[r²SCAN] Ba2Cu2O3 (C2/m): total magnetic moment per atom = 0.00 Bohr magnetons per atom
[r²SCAN] MnTi2S6 (C2/m): density ρ = 3.10 g/cm3, energy relative to the most stable decomposition products = 22 meV atom⁻¹, cohesion energy = 4.61 eV/atom
[HSE] LiSCN (Pnma): calculated electronic band gap = 4.68 eV
[r²SCAN] ZnSe2 (P-42_1m): shear modulus of elasticity = 15 GPa, E = 35 GPa